Simulation summary

formula; case; theory; remark; mean nearest-neighbour distance of yttrium [angstrom]; Y off-center displacement [angstrom]; average bond length of the replaced host atom before doping [angstrom]
InP (F-43m) with Y on 6.25% of the In sites (1.2×10²¹ cm⁻³); periodic array of neutral dopants, at the undoped r2SCAN+rVV10 lattice, site symmetry -43m; r²SCAN; not checked against measurements; 2.673; 0.00; 2.549